DFT results

We ran DFT-r2SCAN on FePt14Ga (Amm2) and found that its nearest neighbours (Pt–Ga) is 2.62 Å, its nearest neighbours (Fe–Pt) is 2.63 Å and its nearest neighbours (Pt–Pt) is 2.72 Å.